{"compound": "amorphous Si₃N₄ with one added Sn atom", "system": "in the 0 charge state, mean over the most stable site of each cell", "method": "r2SCAN", "remark": "not checked against measurements; a learned potential made the glass; the guest binds to a flaw of the glass in some cells", "E_sol (ref. bulk Sn) [eV]": 1.99, "incorporation energy relative to an isolated Sn atom [eV]": -1.14}
{"compound": "gas-phase dissociative ionization e⁻ + WCp(CO)2 → WCp(CO) + CO⁺ + 2 e⁻", "method": "ωB97M-V//ωB97X-D3(BJ)", "remark": "not checked against measurements; a ground state's spin is unsure", "reaction threshold energy from thermochemistry at 0 K [eV]": 16.57}
{"compound": "gaseous Nb(OMe)⁺", "system": "quartet, cation of: methoxoniobium", "method": "ωB97X-D3(BJ)", "zero-point energy E_ZP [eV]": 1.136, "harmonic wavenumber of the lowest-frequency vibration [cm⁻¹]": 165, "harmonic wavenumber of the highest-frequency mode [cm⁻¹]": 3200}
{"compound": "MoO2Cl2 adsorbed on bare Si(100), with buckled dimers (p(2×2))", "system": "coverage 0.85 per nm², intact", "method": "ωB97M-V//r2SCAN+rVV10", "remark": "the same calculation in r2SCAN+rVV10 missed its lab check; at best metastable, as a reacted form is lower in r2SCAN+rVV10", "electronic adsorption energy ΔE_ads, exothermic negative [eV]": -3.44}